DD-RSH-CAM predicts that a Sn_Sb center in K₄Cu₂SbBi (space group Amm2, orthorhombic) (1 in every 4 substituted) (remark: doubtful) has a total spin moment m_s of the cell of 1 μB.
AM05 gives a V_Hg⁰ center (site 1 of 3) in Hg₃Zn₅S₈ (mercury zinc sulfide) (space group Pm, monoclinic) (32 atoms per supercell) (remark: doubtful: the moment doesn't fit the electron count, so bands are partly filled on this k-mesh) a total spin moment m_s of the cell of 0.750 μB and a maximum atom-resolved spin moment of 0.288 μB.